Computed values

hydroxylated (0001) surface of hexagonal La2O3 with 10.0 OH groups per nm², reaction O-La(C5H5)2* + H2O → O-La(C5H5)(OH)* + CpH (co-reactant's ligand exchange; following O-H* + LaCp3 → O-La(C5H5)2* + CpH; the grafted La is bonded to one O and two OH of the surface), 1.20 nm² surface cell; transition-state theory on rev-vdW-DF2//r²SCAN+rVV10 (remark: r2SCAN+rVV10 missed its lab check on barriers; the barrier may be largely the molecule's release from another site; the products lie above the transition state; the reference surface relaxed to a lower form; the surface rearranged as it relaxed); log10 k_ads→TS (k in s⁻¹) at 400 °C: 8.2